DFT results

Al2O3/In-terminated InAs(001), mean line of the regular Al atoms inside the amorphous Al2O3 in a stack by HSE06 ΔSCF (remark: one small model of the interface) → Al 2p binding energy relative to the InAs VBM, calibrated to one measured peak 74.01 eV
gaseous SiH2(NMe2)⁻, singlet, anion of: (dimethylamido)dihydridosilicon by ωB97X-D3(BJ) → shortest Si–H bond length (central atom to ligand) 1.541 angstrom, center-to-ligand d_max(Si–H) 1.564 angstrom, interatomic distance d(Si-N) 1.828 angstrom, angle between two Si–H bonds 93 deg, minimum H-Si-N angle 96 deg, largest angle subtended at Si by H and N 99 deg